Computed values

crystal; symmetry; system; theory; remark; result
ZrTiCN; R3m; -; LAK; -; density of states within about 0.4 eV of the Fermi level 0.282 states/eV per atom
Si₂CGe; R3m; Ga dopant on a Si site (next to 4 C), 1 out of 16; PBE; -; density of states within about 0.4 eV of the Fermi level 0.151 states/eV per atom
Zr-Cu-Bi compound Zr₆CuBi₂; P-62m; Hf dopant on a Zr site (11-fold site), x_Hf = 16.7%; PW91; -; density of states within about 0.4 eV of the Fermi level 0.801 states/eV per atom
calcium beryllium germanide (CaBe₂Ge₂); P4/nmm; -; LDA; -; density of states within about 0.4 eV of the Fermi level 0.140 states/eV per atom
Co3Pt5GeSi7; Pm; Al substituting for Si (site 5 of 7), 14.3% Al; r2SCAN; -; density of states within about 0.4 eV of the Fermi level 0.215 states/eV per atom
Ag-Al compound AgAl₃; Cmmm; neutral Al antisite on the Ag site, supercell of 32 atoms; PBEsol; -; density of states within about 0.4 eV of the Fermi level 0.361 states/eV per atom
CoIr; P4/nmm; Mn substituting for Ir (next to 4 Co and 8 Ir), 12.5% Mn; PBE; -; "density of states within about 0.4 eV of the Fermi level 1.197 states/eV per atom; spin polarisation near the Fermi level -31.59 %; net spin moment of the cell 16.2 μB; largest spin moment on one atom 2.806 μB"
zirconium tantalum nitride (ZrTaN₂); P-6m2; neutral Ta antisite on the Zr site, supercell of 36 atoms; PBEsol; -; density of states within about 0.4 eV of the Fermi level 0.343 states/eV per atom
Si₄CGe₃; Amm2; neutral C antisite on the Si site (next to 2 C), supercell of 32 atoms; PBEsol; -; density of states within about 0.4 eV of the Fermi level 0.249 states/eV per atom
SnGeSi; P-3m1; P substituting for Si, 12.5% P; PBEsol; -; density of states within about 0.4 eV of the Fermi level 0.155 states/eV per atom
NiSi2; I4/mcm; neutral Ni-on-Si antisite, under +0.8% of biaxial strain in the (001) plane, 24-atom cell; r2SCAN; -; density of states within about 0.4 eV of the Fermi level 0.301 states/eV per atom
tungsten molybdenum nitride (W₂MoN₃); P-6m2; neutral vacant N site (next to 3 Mo and 3 W), supercell of 24 atoms; r2SCAN; -; density of states within about 0.4 eV of the Fermi level 0.442 states/eV per atom
Pt2Co2Cu11Ni; I4/mmm; -; PBE; -; "density of states within about 0.4 eV of the Fermi level 0.805 states/eV per atom; spin polarisation near the Fermi level -55.19 %; largest spin moment on one atom 1.635 μB; energy of mixing from PtCoNi6 and PtCoCu6 in the P4/mmm structure 4.560 meV/atom"
MoNbSSe₃; P3m1; -; optB88-vdW; -; density of states within about 0.4 eV of the Fermi level 0.393 states/eV per atom
TiWN2; Imm2; -; r2SCAN; -; density of states within about 0.4 eV of the Fermi level 0.068 states/eV per atom
tantalum niobium carbide (Ta₂NbC₃); I4/mmm; N dopant on a C site (next to 4 Nb and 2 Ta), 1 out of 15; PBEsol; -; density of states within about 0.4 eV of the Fermi level 0.327 states/eV per atom
lead zirconium telluride (PbZrTe₃); R3m; neutral vacant Te site (site 3 of 3), supercell of 35 atoms; LDA; -; density of states within about 0.4 eV of the Fermi level 0.336 states/eV per atom
barium aluminum silicide (BaAl₂Si₂); Pnma; -; PBE; -; density of states within about 0.4 eV of the Fermi level 0.134 states/eV per atom
Be-Ti-V compound Be₄TiV; F-43m; Zr dopant on a Ti site, x_Zr = 25%; PBEsol; -; "density of states within about 0.4 eV of the Fermi level 0.626 states/eV per atom; spin polarisation near the Fermi level -32.63 %; net spin moment of the cell 8.972 μB; largest spin moment on one atom 1.339 μB"
Ni₄As₃Se₅; R3; -; PBEsol; -; density of states within about 0.4 eV of the Fermi level 0.526 states/eV per atom
NiAs-type CuSn; P6₃/mmc; Au dopant on a Cu site, x_Au = 25%; LDA; -; density of states within about 0.4 eV of the Fermi level 0.320 states/eV per atom
tantalum tin selenide (TaSnSe₄); P2/m; neutral vacant Se site (next to 1 Sn and 2 Ta), supercell of 24 atoms; PBE+D3(BJ); -; density of states within about 0.4 eV of the Fermi level 0.356 states/eV per atom
Ni3Cu3Sb2; P-4m2; -; r2SCAN; -; density of states within about 0.4 eV of the Fermi level 0.471 states/eV per atom
beryllium yttrium arsenide (Be₃Y₂As₄); P-6m2; -; PBE; doubtful; density of states within about 0.4 eV of the Fermi level 0.204 states/eV per atom